Ni<sub>2</sub>Al<sub>3</sub> in P-3m1, No. 164, vacancy-assisted magnesium migration, from substitutional Mg on the Ni sublattice plus an Ni vacancy, the most stable pair having Mg on an Al site by optB86b-vdW on r2SCAN geometries (remark: not checked against measurements; an upper bound; activation energies built on it missed their lab check) → in-plane migration barrier, (001) plane 2.23 eV, upper bound on the barrier to 3D long-range migration, E<sub>m</sub> 2.97 eV, energy of the highest solute–vacancy exchange transition state above the lowest-energy solute–vacancy pair 1.45 eV
PtAl2 in Fm-3m, S trapped at a vacancy of Pt, S next to 8 Al by r2SCAN+rVV10 on rescaled r2SCAN geometries (remark: not checked against measurements; the lowest interstitial has a host atom off its site, which may take a high barrier to reach; in the undisturbed crystal it would dissolve less, bind to vacancies much more strongly and perhaps move faster) → E<sub>b</sub> of interstitial S to the vacancy (no ZPE, E<sub>b</sub> > 0 for attraction) 2.41 eV, S–vacancy binding energy (relative to interstitial S, positive for attraction, with r2SCAN ZPE correction) 2.42 eV
SrO-terminated, hydroxylated and reconstructed tetragonal SrTiO<sub>3</sub>(001) surface with two-Sr-bridging OH and lattice OH, after exchanging 5.0 OH per nm² for Cl, removal of one surface atom as SrCl2(g), lateral cell area of 1.21 nm² by rev-vdW-DF2//r2SCAN+rVV10 (remark: not checked against measurements; a rebuilt layer, which a real surface needn't reach; an upper bound) → ΔE<sub>rem</sub> (minimum over sites found, any ligands supplied by the surface) 3.67 eV
cobalt in Fm-3m, No. 225, free-standing (111) nanofilm (thickness 3 nm), conduction along [1-21] at 300 K, 15 atomic planes thick by RPBE on rescaled PBEsol geometries (remark: not checked against measurements) → G<sub>ball</sub>/W (ΔE<sub>F</sub> = -0.2 eV) 44.8 G₀/nm, G<sub>ball</sub>/W (ΔE<sub>F</sub> = -0.1 eV) 45.7 G₀/nm, G<sub>ball</sub>/W (ΔE<sub>F</sub> = +0.1 eV) 49.9 G₀/nm, G<sub>ball</sub>/W (ΔE<sub>F</sub> = +0.2 eV) 53.3 G₀/nm
monoclinic HfO<sub>2</sub>:La (P21/c), 12.5% cation-site substitution, compensating V_O on 3.12% of the O sites, dopants filling adjacent cation planes plane by plane normal to the polar-phase a axis, Hf<sub>28</sub>La<sub>4</sub>O<sub>62</sub> cell at its equilibrium lattice parameters by r2SCAN+rVV10 → effective coordination number of La 6.3, mean La bond length 2.404 Å, effective coordination number of Hf 6.4, mean Hf bond length 2.119 Å, effective coordination number of O 3.2, mean O bond length 2.133 Å
Si<sub>0.5</sub>Ge<sub>0.5</sub>(100) 2×1 with a single F bonded to each dimer atom, etch step F(g) → F (on its neighbour Ge), with none of the surface's bonds parted, though Ge-Ge is stretched to 3.0 Å (the first reaction of F• near the Si-Ge back bond of (*Ge)2(*GeF)SiF), near the site: one Ge atom starts bonded to Si at 2.38, Ge at 2.44, Ge at 2.45, Ge at 2.45 Å, 1.22 nm² cell by r2SCAN+rVV10 (remark: its electronic state is in doubt; one random arrangement of the alloy) → ΔE<sub>ZPE</sub> for the reaction, from isolated reactants to product 0.04 eV
gaseous Ti(MeCp)Br3, name: tribromo(methylcyclopentadienyl)titanium by binary-encounter-Bethe (BEB) theory on G0W0 levels//ωB97X-D3(BJ) (remark: not checked against measurements) → Maxwellian electron-impact ionization rate coefficient at T<sub>e</sub> = 2 eV 1.1e-15 m³/s, Maxwellian electron-impact ionization rate coefficient at T<sub>e</sub> = 3 eV 8.5e-15 m³/s, Maxwellian electron-impact ionization rate coefficient at T<sub>e</sub> = 5 eV 5.1e-14 m³/s, Maxwellian electron-impact ionization rate coefficient at T<sub>e</sub> = 10 eV 2.4e-13 m³/s
hafnia in Pca2<sub>1</sub>, No. 29, iron atom occupying a hafnium lattice site by HSE06 (remark: this method missed its lab check on levels) → ZPL position for hole capture by a center of charge -2 3.44 eV, Franck–Condon shift for hole capture at charge -2 0.97 eV, mean phonon energy of the q → q + 1 hole-capture transition with q = -2 68 meV, lower bound to the Huang-Rhys S factor for hole capture at a centre in charge state -2 14.1, classical barrier ΔE<sub>b</sub> for non-radiative hole capture in the -2 charge state 1.59 eV, vertical emission energy for radiative hole capture by the -2 state 2.48 eV
Mo_Sn-doped Zn<sub>2</sub>SnO<sub>4</sub> (P<sub>4122</sub>) at 6.25% Sn-site occupancy, 7.7×10²⁰ cm⁻³, without spin-orbit coupling, periodic arrangement of neutral dopant atoms, undoped bulk r2SCAN cell dimensions by LAK on r2SCAN geometries (remark: not checked against measurements) → theoretical mean energy of the in-gap dopant band (majority spin, VBM = 0) 1.65 eV, theoretical minimum energy E<sub>min</sub> of the impurity-derived majority-spin gap states (vs. VBM) 1.56 eV, theoretical upper edge of the majority-spin impurity band in the gap, measured from the valence band maximum 1.74 eV, occupancy of the majority-spin in-gap impurity band 100 %, weight of the majority-spin in-gap impurity states on the Mo site 72 %, total projected weight on Mo's neighbors of the in-gap impurity states in the majority spin channel 17 %
ZnTe (space group F-43m) doped with Li to 1.1×10²¹ cm⁻³ (6.25% substitution of Zn), uncharged dopants in a regular array, lattice held at its r2SCAN+rVV10 size and shape before doping, -43m symmetry at the dopant by r2SCAN (remark: not checked against measurements) → average Li nearest-neighbor distance 2.655 Å, off-site displacement of the lithium atom 0.00 Å, mean undoped-host bond length at the substitution site 2.633 Å
hafnon (hafnium silicate), lanthanum atom occupying a hafnium lattice site next to a fluorine atom occupying an oxygen lattice site, minimum-energy configuration at every charge state by HSE06 (remark: not checked against measurements) → (1+/0) CTL above the VBM 0.29 eV, pressure coefficient of the energy separation from the VBM up to the (+1/0) level -6 meV/GPa, ∂(E<sub>CBM</sub> − ε(+1/0))/∂P 31 meV/GPa
TiCl<sub>3</sub>(OAc)(g) dissociating to TiCl<sub>3</sub>(g) and OAc(g) by CCSD(T)//ωB97X-D3(BJ) (remark: not checked against measurements; some of this molecule's thresholds have a large triples correction) → BDE(0 K) 4.33 eV